Computed values

When a Cu–La defect pair (Cu_i–La_Hf) in monoclinic hafnium dioxide (spin-polarized, total moment 1 μB at charge state -1 and 0 μB at charge state -2) is calculated with DD-r²SCAN (remark: one charge is never the lowest (negative U); such values missed their lab check), the vertical emission energy for radiative capture of an electron by the defect in charge state -1 is 0.23 eV and the vertical optical transition energy for electron ionization at q = -2 is 2.27 eV.
When a vacancy–Mg defect pair (V_Si–Mg_Si) in 4H-carborundum (at the h site of Si and the k site of Si, spin moment 2 μB in charge state -2 and 3 μB in charge state -3) is calculated with DD-r²SCAN (remark: the same atoms are lower as another defect; the spin is unsure; may be a broken-symmetry spin state; the pair isn't bound at some charges; such values missed their lab check), the vertical emission energy for radiative capture of an electron by the defect in charge state -2 is 0.92 eV, the vertical optical transition energy for electron ionization at q = -3 is 1.43 eV, the vertical luminescence energy for valence-band hole capture, initial defect charge -3 is 2.08 eV and the optical ionization energy (vertical) for hole detrapping from charge -2 is 2.58 eV.
When Bi incorporated on the Zr sublattice (Bi_Zr) in monoclinic zirconium oxide (spin-polarized, total moment 1 μB at charge state 0 and 0 μB at charge state -1) is calculated with DD-r²SCAN (remark: one charge is never the lowest (negative U); such values missed their lab check), the vertical emission energy for radiative capture of an electron by the defect in charge state 0 is 2.80 eV and the vertical optical transition energy for electron ionization at q = -1 is 4.67 eV.